r²SCAN run on CaZrO3 (space group R3c) finished: shear modulus = 78 GPa, Young's modulus = 200 GPa [experiment: CaZrO3 (Pnma): Young's modulus = 180 GPa (ceramic)]
r²SCAN run on SrCa2Ga4 (space group Immm, orthorhombic) finished: shear modulus = 29 GPa, Young's modulus = 71 GPa
r²SCAN run on Rb4SnO4 (space group P-1, triclinic) finished: shear modulus = 13 GPa, Young's modulus = 34 GPa
r²SCAN run on Sc5SbSe4 (space group R-3m, rhombohedral) finished: shear modulus = 46 GPa, Young's modulus = 117 GPa
r²SCAN run on Sc2In4O9 (space group P-3c1, trigonal) finished: shear modulus = 73 GPa, Young's modulus = 192 GPa
r²SCAN run on Rh4Zn3Sb (space group Im-3m) finished: shear modulus = 85 GPa, Young's modulus = 223 GPa
r²SCAN run on InO(OH) (space group Pmn21) finished: shear modulus = 67 GPa, Young's modulus = 173 GPa
PBEsol run on Hf2CSb (space group P63/mmc) finished: shear modulus = 67 GPa, Young's modulus = 176 GPa
r2SCAN+rVV10 run on orthorhombic GdTiO3 finished: shear modulus = 82 GPa, Young's modulus = 217 GPa
r²SCAN run on K4CdP2 (space group R-3m, rhombohedral) finished: shear modulus = 9 GPa, Young's modulus = 22 GPa
r²SCAN run on MnPt7 (space group Fm-3m, cubic) finished: shear modulus = 71 GPa, Young's modulus = 194 GPa
r²SCAN run on Tl2TiF6 (space group P-3m1, trigonal) finished: shear modulus = 11 GPa, Young's modulus = 31 GPa